ωB97M-V/SMD//B3LYP-D4 gives the aqueous cleavage of the B-O bond of B(OH)2-OSi(OH)3 (a cluster model of borosilicate glass) by HO2⁻ (keeping its O-O bond) (associative attack at 1 molar etchant, with 3 more water molecules included explicitly) (remark: this method missed its lab check) a gas-phase electronic contribution to ΔG‡ at 25 °C of 41.8 kJ mol⁻¹, a contribution of implicit solvation to the free energy of activation at 25 °C of 16.0 kJ mol⁻¹, a vibrational zero-point term in the activation Gibbs energy at T = 25 °C of -5.5 kJ mol⁻¹, a thermal enthalpy contribution to the Gibbs free energy of activation at 25 °C of 1.4 kJ mol⁻¹ and an entropic barrier −TΔS‡ at 25 °C of -4.1 kJ mol⁻¹.
ωB97M-V/SMD//B3LYP-D4 predicts that the aqueous cleavage of the Si-O bond of Si(OSi(OH)3)2F-OSi(OH)3 (a cluster model of SiO2) by HF2⁻ (3 further explicit waters, etchant at 1 mol/L, associative path) (remark: this method missed its lab check) has a gas-phase electronic contribution to ΔG‡ at 25 °C of 81.2 kJ mol⁻¹, a contribution of implicit solvation to the free energy of activation at 25 °C of -36.4 kJ mol⁻¹, a vibrational zero-point term in the activation Gibbs energy at T = 25 °C of 0.7 kJ mol⁻¹, a thermal enthalpy contribution to the Gibbs free energy of activation at 25 °C of -4.8 kJ mol⁻¹ and an entropic barrier −TΔS‡ at 25 °C of 11.4 kJ mol⁻¹.
ωB97M-V/SMD//B3LYP-D4 predicts that aqueous Ge-Te scission with OH⁻ as the etching species (GeH2(OH)-TeGeH3 cluster for GeTe) (3 extra explicit H2O, [etchant] = 1 M, direct route, no adduct) (remark: this method missed its lab check) has a gas-phase electronic contribution to ΔG‡ at 25 °C of -100.3 kJ mol⁻¹, a contribution of implicit solvation to the free energy of activation at 25 °C of 77.8 kJ mol⁻¹, a vibrational zero-point term in the activation Gibbs energy at T = 25 °C of 11.1 kJ mol⁻¹, a thermal enthalpy contribution to the Gibbs free energy of activation at 25 °C of -3.3 kJ mol⁻¹ and an entropic barrier −TΔS‡ at 25 °C of 61.8 kJ mol⁻¹.
ωB97M-V/SMD//B3LYP-D4 gives the aqueous cleavage of the Si-N bond of Si(NH2)2(OH)-NH2 (a cluster model of silicon nitride) by H3PO4 (3 further explicit waters, etchant at 1 mol/L, associative path) (remark: this method missed its lab check; ωB97M-V's Si-N barriers are far below those from measured etch rates) a gas-phase electronic contribution to ΔG‡ at 25 °C of 40.7 kJ mol⁻¹, a contribution of implicit solvation to the free energy of activation at 25 °C of 16.5 kJ mol⁻¹, a vibrational zero-point term in the activation Gibbs energy at T = 25 °C of -11.5 kJ mol⁻¹, a thermal enthalpy contribution to the Gibbs free energy of activation at 25 °C of 2.3 kJ mol⁻¹ and an entropic barrier −TΔS‡ at 25 °C of -5.7 kJ mol⁻¹.
ωB97M-V/SMD//B3LYP-D4 gives the wet chemical oxidation of the Si-Si bond of Si(OH)3-SiH3 (Si cluster model) with aqueous H2O2 (multistep oxidation pathway, [etchant] = 1 M, without additional explicit water) (remark: this method missed its lab check) a gas-phase electronic contribution to ΔG‡ at 25 °C of 81.0 kJ mol⁻¹, a contribution of implicit solvation to the free energy of activation at 25 °C of -4.6 kJ mol⁻¹, a vibrational zero-point term in the activation Gibbs energy at T = 25 °C of 1.4 kJ mol⁻¹, a thermal enthalpy contribution to the Gibbs free energy of activation at 25 °C of -3.2 kJ mol⁻¹ and an entropic barrier −TΔS‡ at 25 °C of 47.1 kJ mol⁻¹.
ωB97M-V/SMD//B3LYP-D4 predicts that the aqueous cleavage of the P-O bond of [PH(O)2-OCH2CH3]⁻ by acid hydrolysis with H3O⁺ (3 extra explicit H2O, [etchant] = 1 M, direct route, no adduct) (remark: this method missed its lab check) has a gas-phase electronic contribution to ΔG‡ at 25 °C of -423.9 kJ mol⁻¹, a contribution of implicit solvation to the free energy of activation at 25 °C of 458.9 kJ mol⁻¹, a vibrational zero-point term in the activation Gibbs energy at T = 25 °C of 12.5 kJ mol⁻¹, a thermal enthalpy contribution to the Gibbs free energy of activation at 25 °C of -2.9 kJ mol⁻¹ and an entropic barrier −TΔS‡ at 25 °C of 58.5 kJ mol⁻¹.
ωB97M-V/SMD//B3LYP-D4 gives the aqueous cleavage of the Ge-H bond of GeH(GeH3)2-H (a cluster model of germanium) by two HF (adduct-free direct pathway, 1 M etchant as a preformed complex, 3 added explicit waters) (remark: this method missed its lab check; ωB97M-V's barriers for Ge and SiGe are far above those from measured etch rates) a gas-phase electronic contribution to ΔG‡ at 25 °C of 119.2 kJ mol⁻¹, a contribution of implicit solvation to the free energy of activation at 25 °C of -31.0 kJ mol⁻¹, a vibrational zero-point term in the activation Gibbs energy at T = 25 °C of -3.0 kJ mol⁻¹, a thermal enthalpy contribution to the Gibbs free energy of activation at 25 °C of 1.8 kJ mol⁻¹ and an entropic barrier −TΔS‡ at 25 °C of 52.1 kJ mol⁻¹.
ωB97M-V/SMD//B3LYP-D4 predicts that aqueous-phase scission of the germanium–silicon bond in Ge(SiH3)2F-SiH3 (a molecular model for SiGe) by HF (associative attack at 1 molar etchant, with 3 more water molecules included explicitly) (remark: this method missed its lab check; ωB97M-V's barriers for Ge and SiGe are far above those from measured etch rates) has a gas-phase electronic contribution to ΔG‡ at 25 °C of 139.3 kJ mol⁻¹, a contribution of implicit solvation to the free energy of activation at 25 °C of -27.4 kJ mol⁻¹, a vibrational zero-point term in the activation Gibbs energy at T = 25 °C of -4.7 kJ mol⁻¹, a thermal enthalpy contribution to the Gibbs free energy of activation at 25 °C of 2.1 kJ mol⁻¹ and an entropic barrier −TΔS‡ at 25 °C of 46.3 kJ mol⁻¹.